Computed values

Ru replacing Cu at the Σ5 [001](210) symmetrical tilt boundary of fcc Cu (coverage of 1 Ru per 0.14 nm² of grain boundary, strained in tension perpendicular to the boundary at 0 K without Poisson contraction, 30-site bicrystal supercell with a smallest lateral dimension of 3.6 Å and boundaries separated by 12 Å) was studied in RPBE (remark: not checked against measurements; usually a few % past an instability), where its ideal tensile strength (the highest normal stress) equals 17.0 GPa.

An ordered alloy with Zn on 1 of 16 W sites in W (space group Im-3m) (neutral W15Zn cell of symmetry Pm-3m, in tension along [100], other stresses relaxed) was studied in DFT-PBEsol (remark: not checked against measurements; earlier instabilities weren't tested), where its ideal tensile strength (first peak of the true stress) equals 23.8 GPa, its engineering tensile strain at the peak stress equals 12.5 % and its change in the ideal tensile strength from the pure host's equals -20.1 %.